Calculated properties

- AuPd₆Mg₅ in #71: r2SCAN meta-GGA field gradient Vzz (Au) -9.33 ×10²¹ V/m², field gradient's asymmetry (Au) 0.21, quadrupole coupling size (Au) 123 MHz, highest NQR line (Au) 62.1 MHz
- Ca₃Ge₂P₄ in #14: HSE06+SOC undoped Seebeck coefficient with scattering by density of states (600 K) 437 μV/K
- CaNi₂O₁₀P₂ in #70: r2SCAN+U mean Bader basin volume (Ca) 11.9 Å³, mean Bader basin volume (Ni) 8.8 Å³, mean Bader basin volume (P) 2.7 Å³, mean Bader basin volume (O) 12.9 Å³
- Zn₂YCeAs₂O₂ in #99: r2SCAN meta-GGA band centre from the valence band top (filled shells, Ce 5d) -5.10 eV, band centre from the valence band top (filled shells, Ce 4f) -0.58 eV, band centre from the valence band top (filled shells, Y 4d) -5.15 eV
- Pt₈RhV₂ in #12: r2SCAN+SOC magnetic anisotropy constant 3.41 MJ/m³, magnetic anisotropy energy 1.7 meV per magnetic atom
- Y2Sc3Sb2 in C2/m, 121Sb Mössbauer spectrum: r2SCAN+rVV10 field gradient Vzz (Sb) 7.64 ×10²¹ V/m²
- θ-Al₂O₃ in #12, pair made of a missing oxygen atom and a hafnium dopant on an aluminum site (VO–HfAl): r2SCAN meta-GGA binding energy (positive if they attract) (Hf_Al(+1) + v_O(0) → Hf_Al–v_O(+1)) 0.03 eV, binding energy (positive if they attract) (Hf_Al(0) + v_O(0) → Hf_Al–v_O(0)) 1.18 eV, binding energy (positive if they attract) (Hf_Al(-1) + v_O(0) → Hf_Al–v_O(-1)) 1.32 eV
- V₅As₄ in #87: r2SCAN meta-GGA mean field temperature 80 K, Curie Weiss temperature -5.8 K, magnon bandwidth 185 meV